| formula | system | theory | remark | result |
|---|---|---|---|---|
| bare AlN(10-10) | reaction WF6 → WF5* + F* (dissociative adsorption), 0.93 nm² cell | rev-vdW-DF2//r2SCAN+rVV10 | not checked against measurements | adsorption energy before reaction (negative if bound) -3.51 eV |
| Nb₂O₅ in non-crystalline form | reaction Nb-O + CH3OH → Nb-OCH3 + H-O of one molecule with one Nb-O bond, at one 1.8 Å bond picked for a low product, with the attacked Nb bonded to 5 O, and the leaving O to 2 Nb at an angle of 142° to the bond | r2SCAN on r2SCAN+rVV10 geometries | not checked against measurements; a learned potential made the glass; other bonds change too; the search is unsure in glasses with a metal | energy of the molecule beside the bond before it reacts (relative to the free gas and the empty glass) -0.04 eV |
| the aqueous equilibrium [As(H3SiO4)(OH)2] + H4SiO4 ⇌ [As(H3SiO4)2(OH)] + H2O | ligand, in any protonation state: silicate | ωB97M-V/SMD//B3LYP-D4 with 12 explicit outer waters plus a DLPNO-CCSD(T) correction found without them | not checked against measurements, and ωB97M-V/SMD's mean absolute error on binding constants is 2.5 log units | log10 of the equilibrium constant at 25 °C -2.4 |
| (101) surface of α-cristobalite SiO₂ with 4.9 Q³ silanols per nm² | reaction O-Ta(NMe2)4* + N2H4 → O-Ta(NMe2)3(NHNH2)* + HNMe2 (co-reactant's ligand exchange; following O-H* + Ta(NMe2)5 → O-Ta(NMe2)4* + HNMe2; the grafted Ta is bonded to one O of the surface), 1.63 nm² cell | RPBE//r2SCAN+rVV10 | r2SCAN+rVV10 missed its lab check on barriers; a barrierless path may exist; a higher saddle may lie on the way; the saddle covers only a later part of the step; the saddle covers only part of the step | reverse barrier (from the adsorbed products) 0.07 eV |
| amorphous InGaZnO_x (In/Ga/Zn molar ratio 10/1/1) | In atom (bonded to 4 O; to 5 O without the defect; 2.50 Å from the defect) at an O vacancy (charge 0; the missing O was bonded to 4 In; nearest metals In at 1.4 Å, In at 2.1 Å, In at 2.2 Å, In at 2.5 Å and In at 3.8 Å) | DFT-r2SCAN | not checked against measurements; a learned potential made the glass; it may ionize in a larger cell; with the core hole its sign may differ | initial-state In 1s binding-energy shift (relative to its element's mean in the defect-free film) 0.45 eV; initial-state In 1s binding-energy shift (relative to the same atom without the defect) 0.36 eV |
| (001)-oriented polar orthorhombic ZrO₂ (space group Pca2_1) between short-circuited (110)-oriented tungsten electrodes | 8 cation planes thick, bcc W strained to fit the film, abrupt single-domain model, polarization counted from cubic fluorite, with 1/2 O removed and 1/2 N added for each outermost cation at its top interface | TASK on r2SCAN+rVV10 geometries | not checked against measurements | difference between the polarities in the two interfaces' mean electron barrier (polarized up minus down) -0.27 eV |
| beta-Ga₂O₃ | complex of a Mg-on-Ga substitution and a Fe-on-Ga substitution, in its lowest form at each charge | DFT-HSE06 | the supercell may bias an open shell's anisotropy; not checked against measurements | lowest principal value of the elastic dipole (positive if it expands the crystal) (charge 0) -0.7 eV; middle principal value of the elastic dipole (positive if it expands the crystal) (charge 0) 1.0 eV; highest principal value of the elastic dipole (positive if it expands the crystal) (charge 0) 4.5 eV |
| perovskite BaTiO₃:La,Al (6 La_Ba + 6 Al_Ti per 8 f.u.) | one quasi-random cell, stress-free, space group Ama2 | r2SCAN+rVV10 | not checked against measurements | effective coordination number of La 11.4; largest displacement of La from its ideal site 0.10 Å; mean bond length of Al 1.918 Å; shortest bond of Al 1.897 Å; effective coordination number of Al 6; largest displacement of Al from its ideal site 0.02 Å |